DFT results

NbN in Fm-3m, in tension along [210], other stresses relaxed | r2SCAN meta-GGA (remark: in r2SCAN the structure is unstable, or nearly so, even before it's strained) | d(Nb–N) of the most stretched bond at tensile strain ε = 6.2%: 2.262 Å | d(Nb–N) of the most stretched bond at tensile strain ε = 6.9%: 2.264 Å | d(Nb–N) of the most stretched bond at tensile strain ε = 7.5%: 2.260 Å